Calculated properties

When trigonal ZnPbF6 (zinc lead fluoride) [P-3, #147] is calculated with PBEsol, the energy of formation is -1.95 eV per atom.

We ran MACE-MPA-0 (machine-learned potential) on MnGe2SSe2 [Imm2] and found that its energy of formation is -0.29 eV per atom.